{"formula": "InSbSe", "sg": "Cm", "case": "V_Se, at (0.89, 0, 0.22), Wyckoff 2a", "xc": "r2SCAN+rVV10 with HSE06 band edges", "remark": "further charges may be stable", "N_unpaired (q = 0)": 0.00, "N_unpaired (q = -1)": 1}
{"formula": "β-Si₃N₄", "sg": "P6₃/m", "case": "Siᵢ", "xc": "r2SCAN with HSE06 band edges", "remark": "further charges may be stable", "N_unpaired (q = -4)": 0.00}
{"formula": "Mg2GeSe4", "sg": "Pnma", "case": "interstitial Ge", "xc": "r2SCAN with HSE06 band edges", "remark": "further charges may be stable", "N_unpaired (q = +4)": 0.00, "N_unpaired (q = +2)": 0.00, "N_unpaired (q = 0)": 0.00, "N_unpaired (q = -1)": 1}
{"formula": "In₂Ca₃Si₃O₁₂ garnet", "case": "N_O", "xc": "r2SCAN with HSE06 band edges", "N_unpaired (q = +2)": 1, "N_unpaired (q = +1)": 0.00, "N_unpaired (q = 0)": 1, "N_unpaired (q = -1)": 0.00}
{"formula": "ordered Sr₀.₅Ca₀.₅Se", "sg": "P4/nmm", "case": "La_Sr", "xc": "r2SCAN+rVV10 with HSE06 band edges", "remark": "further charges may be stable", "N_unpaired (q = +1)": 0.00, "N_unpaired (q = 0)": 1}
{"formula": "W₂Ba₃O₉", "sg": "R3̄c", "case": "La_Ba", "xc": "r2SCAN with HSE06 band edges", "N_unpaired (q = +1)": 0.00, "N_unpaired (q = 0)": 1, "N_unpaired (q = -1)": 0.00}
{"formula": "Ag₂SrSiS₄", "sg": "I222", "case": "Cd_Ag", "xc": "r2SCAN with HSE06 band edges", "N_unpaired (q = +1)": 0.00, "N_unpaired (q = 0)": 1, "N_unpaired (q = -1)": 0.00}
{"formula": "InScO₃", "sg": "R3̄", "case": "N_O", "xc": "r2SCAN with HSE06 band edges", "remark": "further charges may be stable", "N_unpaired (q = +3)": 0.00, "N_unpaired (q = 0)": 1, "N_unpaired (q = -1)": 0.00}